{"compound": "Hf1 Rh1 Zr2", "space_group": "No. 123", "method": "HSE06", "incompressibility [GPa]": 129}
{"compound": "YCd", "space_group": "R-3m", "method": "PBEsol", "C33 [GPa]": 126.8, "C44 [GPa]": 26.30, "highest Gamma-point phonon wavenumber of the calculated cell [cm-1]": 140.8, "Poisson's ratio (Hill)": 0.298, "longitudinal sound speed in the polycrystalline material [km s⁻¹]": 3.966, "S-wave velocity of the polycrystalline material [km s⁻¹]": 2.128}
{"compound": "Ba2Mn4PbGe3", "space_group": "Amm2", "method": "r2SCAN", "remark": "doubtful: it relaxed to a cell whose proportions differ from the given one's by over 8%", "enthalpy of formation [eV/atom]": -0.4}
{"compound": "Mg2Zn4S2TeSe3", "space_group": "C2", "method": "PBEsol", "mean electronic dielectric constant ε∞": 6.377, "directionally averaged long-wavelength refractive index": 2.525}